First-principles data

Compound & Space group & System & Functional & Result \\
\hline
Sc2InN3 & I4/mmm & +2.25% biaxial strain in the (001) plane, other dimensions held & HSE06 & computed band gap 1.68 eV \\
Cd$_3$MgTe$_4$ & P3m1, no. 156 & - & PBEsol & volume 34.0 Å³ per atom \\
Se$_3$TeZn$_4$ & Cm, no. 8 & - & HSE06 & lattice constant a 15.24 Å; lattice constant b 4.109 Å; lattice constant c 7.106 Å; density 5.282 g/cm³; mean distance to the nearest neighbour 2.493 Å; β of the conventional cell 117.8 ° \\
AgCuSr$_2$ & R3m, no. 160 & - & LDA & density of states within about 0.2 eV of the Fermi level 0.601 states/eV per atom \\